First-principles data

We ran DFT-r2SCAN on tetragonal Li$_{3}$MgAu$_{2}$In$_{2}$ [P-4m2, no. 115] and found that its ratio of the second-greatest to the greatest of the three principal plasma energies is 1.
We ran r²SCAN+rVV10 on Sc2PCl2 [R-3m] and found that its ratio of the second-greatest to the greatest of the three principal plasma energies is 1.
When cubic RaNbO$_{3}$ [Pm-3m, no. 221] is calculated with DFT-r2SCAN, the ratio of the second-greatest to the greatest of the three principal plasma energies is 1 and the redness a* less yellowness b* is 40.
When cubic RaAu [Pm-3m, no. 221] is calculated with DFT-r2SCAN, the ratio of the second-greatest to the greatest of the three principal plasma energies is 1.
We ran r²SCAN+rVV10 on trigonal Ag$_{5}$HgSbO$_{6}$ [P-31c, no. 163] (remark: only rough, in a semimetal) and found that its ratio of the second-greatest to the greatest of the three principal plasma energies is 1.
When hexagonal Li$_{2}$ZnSi [P6$_{3}$/mmc, no. 194] is calculated with r²SCAN+rVV10, the ratio of the second-greatest to the greatest of the three principal plasma energies is 1.
We ran DFT-r2SCAN on hexagonal CaHgCd [P-6m2, no. 187] and found that its ratio of the second-greatest to the greatest of the three principal plasma energies is 0.82.
We ran DFT-r2SCAN on half-Heusler LiInGe [F-43m, no. 216] (remark: only rough, in a semimetal) and found that its ratio of the second-greatest to the greatest of the three principal plasma energies is 1.